## Cs4Fe3F13 (P2/m)
r²SCAN+U results
net moment: 0.0 μB per atom

## NiIn2S4 (#164)
r²SCAN+rVV10 results
net moment: 0.0 μB per atom

## Ge3C8F6 (#146)
r²SCAN+rVV10 results
net moment: 0.0 μB per atom

## MoCo3 (#166)
r²SCAN results
net moment: 0.0 μB per atom

## KGeBr3 (#198)
r²SCAN+rVV10 results
net moment: 0.0 μB per atom

## LuPt3B (#99)
r²SCAN results
net moment: 0.0 μB per atom

## GdOI2 (C2/m)
r²SCAN+rVV10 results
net moment: 0.0 μB per atom

## Hf2PdSi (#38)
GGA-PBE results
net moment: 0.0 μB per atom

## Ag2Se (P42/m)
r²SCAN results
net moment: 0.0 μB per atom

## Ti2Fe2Ru2SnSb (R-3m)
r²SCAN results
net moment: 0.0 μB per atom

## NaYZnF6 (#146)
GGA-PBE results
net moment: 0.0 μB per atom

## CsCr2OS2 (#123)
GGA-PBE results
net moment: 0.0 μB per atom

## Li2BaS2 (I4/mmm)
r²SCANh results
net moment: 0.0 μB per atom

## CsCoO2 (#46)
r²SCAN+U results
net moment: 0.0 μB per atom

## Tl2O3 (#166)
r²SCAN results
net moment: 0.0 μB per atom

## NaMnCl3 (P-6c2)
r²SCAN+U results
net moment: 0.0 μB per atom

## K4ZnTe3O12 (#166)
r²SCAN results
net moment: 0.0 μB per atom

## MnF4 (#2)
r²SCAN+U results
remark: the magnetic order is undecided
net moment: 0.6 μB per atom

## Sr2NiRuO6 (Fm-3m)
r²SCAN+U results
net moment: 0.4 μB per atom

## Ta2NbS6 (#162)
r²SCAN+rVV10 results
net moment: 0.0 μB per atom

## LiMnSb (#216)
r²SCAN+rVV10 results
net moment: 0.0 μB per atom

## La2MgCu2 (#127)
r²SCAN results
net moment: 0.0 μB per atom

## Mn10Al11Si9 (#75)
r²SCAN results
net moment: 0.0 μB per atom

## MgMnS2 (#51)
r²SCAN+rVV10 results
net moment: 0.0 μB per atom

## PbCr2O4 (P2/c)
r²SCAN+U results
net moment: 0.0 μB per atom

## ZnGeF6 (R3)
HSE06 results
net moment: 0.0 μB per atom

## NdAuSb2 (#129)
r²SCAN+rVV10 results
remark: 4f moments left out
net moment: 0.0 μB per atom

## ZrGa4 (#139)
GGA-PBE results
net moment: 0.0 μB per atom

## RbAgSe (#187)
r²SCAN+rVV10 results
net moment: 0.0 μB per atom

## TiCl2F (#131)
r²SCAN+rVV10 results
remark: the magnetic order is undecided
net moment: 0.0 μB per atom

## Li2PdIn (#216)
r²SCAN results
net moment: 0.0 μB per atom

## Na3CuFeO4 (#20)
r²SCAN results
net moment: 0.4 μB per atom